compound, space group, system, functional, formation enthalpy [eV]
rhombohedral HfNb2TiSi4, R3m, "neutral niobium monovacancy (site 1 of 2), 32-atom supercell, elemental reference states", PET-MAD-S 1.6 (machine-learned potential), 1.82